First-principles data

We ran r2SCAN+rVV10 on Ti<sub>6</sub>Ga<sub>3</sub>N<sub>2</sub> (P6<sub>3</sub>/mcm, hexagonal) (partner: Zn(0001)) and found that its DFT (r2SCAN+rVV10) work of adhesion to the zinc (0001) surface is 3.28 J/m^2 and its wetting ratio W<sub>ad</sub>/2γ with Zn(0001) (r²SCAN+rVV10) is 2.76.
When ZrNBr on phosphorene is calculated with r2SCAN+rVV10 with HSE06 band edges, the conduction band offset (ZrNBr relative to phosphorene) is -0.589 eV.
We ran r2SCAN+rVV10 with HSE06 band edges on RbTbS<sub>2</sub> (10-14) covered by zirconium trisulfide (001) (remark: 4f levels left out) and found that its valence band offset (ZrS<sub>3</sub> relative to RbTbS<sub>2</sub>) is -1.12 eV and its conduction band offset (ZrS<sub>3</sub> relative to RbTbS<sub>2</sub>) is -2.28 eV.
We ran r2SCAN+rVV10 on P4/mmm NbRu(111) on Pm-3m KTaO3(110) and found that its shortest nearest-neighbour distance across the interface is 2.00 Å and its interface dipole Δ is 0.398 eV.
We ran r2SCAN+rVV10 on rhenium (0001)/Ca-terminated calcium stannate (010) and found that its separation between the metal and substrate slabs is 2.38 Å.
We ran r2SCAN+rVV10 on P4/mmm MnIr(112) on F-43m ZnS(110) (remark: this method failed a lab check: work of separation) and found that its interfacial work of separation is 1.91 J/m^2.
When CdTe/MgTe on MgTe(001) is calculated with HSE06 + SOC, the conduction band offset (MgTe relative to CdTe) is 1.01 eV, the valence band offset (CdTe relative to MgTe) is 0.731 eV, the theoretical E<sub>g</sub>(CdTe) is 1.26 eV and the theoretical E<sub>g</sub>(MgTe) is 3.00 eV.
We ran r2SCAN+rVV10 on Fm-3m CaSe(100) on F-43m GaAs(110) and found that its interfacial work of separation is 0.274 J/m^2, its shortest nearest-neighbour distance across the interface is 3.44 Å and its interface dipole Δ is -0.202 eV.